compound	symmetry	system	method	result
Co-Pt-Ni compound CoPt4Ni4	I4/mmm	(100) surface plane, 7.9 Å thick film	r²SCAN	γ_surf 2.19 J/m²
CoAl2TeO8(010)	Cmmm	9.5 Å thick film	HSE06	electron affinity (EA) 7.48 eV
calcium tin oxide (CaSn2O4)	Imma	substitutional As on the Sn site (AsSn) (2-fold site), doped with 8.33% arsenic	DD-r2SCANH	calculated max. energy gap near E_F 2.587 eV; calculated electronic gap between occupied and empty levels 2.587 eV; net spin magnetisation per cell 1 Bohr magnetons; largest local magnetic moment (spin contribution) 0.207 Bohr magnetons
TaNi3	Fmmm	-	r²SCAN	DOS within ~0.4 eV of E_F 0.419 states/eV per atom
Na2Li2CaBi2	R-3m	(11-20) surface, 7.4 Å film	r²SCAN	ionization energy 3.91 eV
Pb3CdTe4	R-3m	(11-20) surface, 11.2 Å film	SOGGA	ionization energy 4.73 eV
SnZnHg2S4	P-42m	-	N12	electron band mass 0.46 m_e
strontium iridium aluminum germanide (Sr2Ir4AlGe3)	P-4m2	neutral Ge-site vacancy (VGe) (4-fold site), periodic cell with 30 atoms	HSE06	DOS within ~0.4 eV of E_F 0.312 states/eV per atom
titanium aluminum vanadium carbide (TiAlV2C4)	C2/m	(010) surface plane, 5.9 Å thick film	r²SCAN	average nearest-neighbour interatomic distance 1.938 Å; extent of the slab's atomic coordinates along the surface normal 4.502 Å; closest atom–atom distance 1.856 Å
hafnium zirconium nickel germanide (HfZrNi2Ge2)	Pmn21	-	GGA-PBEsol	E_form -0.84 eV per atom
Mg4TeSeS10	P-1	-	PET-OMat-S (machine-learned potential)	bulk modulus B 38 GPa
Mg2CdZnO4	I-42m	(100) surface, 9.4 Å film	GGA-PBEsol	γ_surf 2.38 J/m²